{"formula": "Pb₂Hg₂AsP₂Sb", "sg": "C2, No. 5", "xc": "r2SCAN", "mean distance d_avg of the 4 nearest atoms from the Hg site [angstrom]": 2.653}
{"formula": "BiCdSrF", "sg": "P4/nmm, No. 129", "case": "uniaxial ε_[110] = +2%, ε⊥ = 0", "xc": "HSE06", "theoretical electronic band gap [eV]": 0.81}
{"formula": "CoRh2Pt", "sg": "I-4m2", "case": "on the lattice of RuRh2Pt", "xc": "PBEsol", "DOS within ~0.2 eV of EF [states/eV per atom]": 1.472, "mean Fermi velocity ⟨vF⟩ [10⁵ m/s]": 2.934, "spin polarization near the Fermi level [%]": -15.52, "largest atomic spin magnetic moment [μ_B]": 1.908}
{"formula": "ZrHfS₂Te₂", "sg": "P3̄m1, No. 164", "case": "+1.5% (0001) biaxial strain", "xc": "r2SCAN+rVV10", "DOS within ~0.2 eV of EF [states/eV per atom]": 0.275, "average in-plane normal stress (+ tensile, − compressive) [GPa]": 1.631}